First-principles data

amorphous InGaZnO4 (cooled at 270 K/ps), O atom (bonded to 2 In and 1 Ga; 3.46 Å from the defect) at an O vacancy holding one H (charge -1; as H on metal; the missing O was bonded to 1 In and 3 Zn; nearest metals In at 1.6 Å, In at 1.8 Å, Zn at 2.0 Å, Zn at 3.6 Å and In at 3.9 Å) by HSE06 on r²SCAN geometries (remark: such values missed their lab check; a learned potential made the glass; metals trap two of the electrons, and in HSE06 such forms are almost never as stable as charge +1; includes a lasting rearrangement of the glass) -> NQCC C_Q for ¹⁷O 4.86 MHz